Task: estimate the r2SCAN+rVV10 on rev-vdW-DF2 geometries result for an ordered monolayer of the thiol C11H22S (R-SH → RS* + ½ H2, R = undec-10-enyl) on bare RuAl(110) (remark: this kind of calculation missed its lab check; r2SCAN+rVV10's magnetism here may be an artefact).
Answer: SAM packing density with the lowest energy per adsorbate (3.19 vs 3.99 vs 5.32) 3.99 molecules/nm²